Calculated properties

silicon-doped wurtzite AlN (6.25% of the cation sites) with 2.08% compensating cation vacancies, (0001) growth plane, 0% biaxial strain, disorder represented by a single quasi-random Al44Si3N48 supercell by DFT (LDA) (remark: the same calculation in HSE06 missed its lab check) => computed electronic band gap (counting any defect levels) 2.9 eV
reaction [Zn(NO3)2(H2O)4] + NO3⁻ ⇌ [Zn(NO3)3(H2O)3]⁻ + H2O in aqueous solution, ligand, in any protonation state: nitrate by r2SCAN-D4/SMD//B3LYP-D4 with 12 explicit outer waters (remark: the same calculation in ωB97M-V/SMD missed its lab check; the method's mean absolute error on like measurements is 2.9 log units) => common logarithm of the equilibrium binding constant at 25 °C -0.8
Ru substituting for Si at the coincidence interface of C54 TiSi2(001) with bcc Ta(110), one solute atom per 1.18 nm², matched at 6:15 surface cells, rotated by 10.7°, Ta strained by 1.6% and 0.2%, with a the shortest axis and c the longest by RPBE (remark: the same calculation in r2SCAN missed its lab check; an idealized interface, with no sites tried inside the Ta; the conductor would break within itself first) => ΔW_sep per solute atom (Rice-Wang), solute on the TiSi2 fracture surface, negative for embrittlement 0.12 eV
Al2Cu (I4/mcm), Ru_Cu + N_i defect complex, θ phase, supercell of 96 sites, pair separation 3.22 Å, 2 common host neighbours, N coordinated by 4 Al by DFT (r2SCAN) => V_rel(pair) − ΣV_rel(isolated defects) 0.5 Å^3, greatest distance moved by a host atom 0.20 Å, Ru Bader charge -3.78 e, minimum Ru-Al distance 2.50 Å, off-centre shift of ruthenium relative to its lattice site 0.10 Å, N Bader charge -2.39 e